Simulation summary

We ran r2SCAN+rVV10 on isolated Sc atom on suspended pristine bilayer SiO₂ (hexagonal) (at its landing site) and found that its Sc Bader charge is 0.76 e, its Hirshfeld spin moment of Sc is 1.27 Bohr magnetons, its total magnetic moment is 1 Bohr magnetons, its d_min(Sc–O) is 2.48 Å and its d_min(Sc–Si) is 3.17 Å.
We ran r2SCAN+rVV10 on free-standing h-BN monolayer with one six-membered ring removed, plus one Sc adatom (at its landing site) and found that its Sc Bader charge is 1.75 e, its Hirshfeld spin moment of Sc is 0.17 Bohr magnetons, its total magnetic moment is 1 Bohr magnetons, its d_min(Sc–N) is 2.11 Å and its d_min(Sc–B) is 2.38 Å.
When decohesion at a (111) layer of scandium atoms substituting for copper in Cu in Fm-3m, cubic (4.52 Sc atoms/nm² (1 per 4 primitive surface cells), charge-neutral supercell, cleaved between atomic layers 2.06 Å apart, Sc on the relaxed cleavage surface) is calculated with DFT (r2SCAN), the net Bader charge of scandium is 1.48 e, the d_min(Sc-Cu) is 2.633 Å and the height of scandium relative to the outermost substrate atom is 0.74 Å.
We ran r2SCAN (VASP) on Sc on C's site at the intrinsic stacking fault on (111) in C in Fd-3m (charge -1) and found that its Bader charge on Sc at the site closest to the fault plane is 1.5 e, its d_min(Sc–C) at the site closest to the fault plane is 1.910 Å, its off-site shift Δr(Sc) at the site closest to the fault is 0.08 Å, its Bader charge of Sc far from the fault is 1.4 e, its distance from Sc to its nearest C neighbor in the bulk-like region far from the fault is 1.887 Å and its Sc off-site displacement (far from the fault plane) is 0.05 Å.
We ran DFT (r2SCAN) on amorphous Al₂O₃ with one added Sc atom (charge state q = +3, arithmetic mean over cells) (remark: a learned potential made the glass) and found that its Bader net charge q_B of Sc at the initial site of the migration path is 2.12 e, its M_tot (initial state of migration) is 0 Bohr magnetons, its minimum Sc–neighbour separation at the beginning of the migration path is 1.99 Å and its host strain energy at the start of the migration path is 5.65 eV.